First-principles data

r²SCAN ΔSCF on r²SCAN+rVV10 geometries run on OH-terminated amorphous SiO2 (4.1 OH nm⁻²), C atom (in a molecule with no bond to the surface; bonded to 3 H and Si; one of 3 alike) of intact adsorbed SiMe3(NMe2), areal coverage of 0.69 per square nanometer (remark: its lab check passed, but had no case like this; one small patch, and a learned potential made the glass; the surface is metastable, as it has a lower form) finished: core-level C 1s binding energy (from the vacuum level of the adsorbate-free surface, calibrated to one measured line) = 289.43 eV
HSE06 ΔSCF on r²SCAN+rVV10 geometries run on bare α-Al2O3(0001), C atom (in C9H24HfN3; bonded to 3 H and N; one of 3 alike) of the adsorbed product of the step Hf(NEtMe)4 → Hf(NEtMe)3* + NEtMe*, coverage 0.73 per nm² (remark: its lab check passed, but had no case like this; the product may have lower forms) finished: core-level C 1s binding energy (from the vacuum level of the adsorbate-free surface, calibrated to one measured line) = 290.44 eV
RPBE ΔSCF on r²SCAN+rVV10 geometries run on clean (0001) surface of ruthenium, C atom (in C2H4; bonded to 2 H and C, and to 2 Ru of the surface; one of 2 alike) of the adsorbed product of the step Et* → CH2=CH2* + H* (earlier: Et is adsorbed alone), areal coverage of 0.99 per square nanometer (remark: the product may have lower forms) finished: core-level C 1s binding energy (from the Fermi level, calibrated to one measured line) = 284.34 eV
r²SCAN ΔSCF on r²SCAN+rVV10 geometries run on Mo(110), with half a layer of O in threefold hollows (2×1), C atom (bonded to H and 2 C, and to 2 Mo of the surface) of intact adsorbed MgCp2, coverage 0.89 per nm² (remark: its lab check passed, but had no case like this; partly dissociated, with a bond stretched by over 18%) finished: core-level C 1s binding energy (from the Fermi level, calibrated to one measured line) = 284.08 eV